{"formula": "monoclinic V₂MgO₂F₈", "sg": "C2/m", "case": "freestanding sheet, 2L", "xc": "r2SCAN+rVV10", "electron affinity χ [eV]": 6.41}
{"formula": "cubic Ca₃PBr₃", "sg": "Pm-3m", "case": "copper on the calcium site, 8.33% Cu doping", "xc": "DSH", "remark": "doubtful", "calculated max. energy gap near EF [eV]": 3.106}
{"formula": "tetragonal FeMn₂Si", "sg": "I4/mmm", "case": "neutral manganese antisite on the iron site, supercell size: 32 atoms, reference: pure elements", "xc": "PBEsol", "remark": "doubtful", "formation enthalpy [eV]": 0.06}
{"formula": "monoclinic GaIn₂AlP₃Sb", "sg": "Pm", "xc": "r2SCAN", "E_f [eV per atom]": -0.39}